According to MACE-MPA-0 (machine-learned potential), MgScGe2 in P4/mmm, #123 has a single-crystal elastic constant C44 of 27.17 GPa, a ν_H of 0.341, a longitudinal sound speed in the polycrystalline material of 4.664 km/s, a polycrystalline transverse sound velocity of 2.289 km/s and a θ_D from elastic constants of 288.7 K.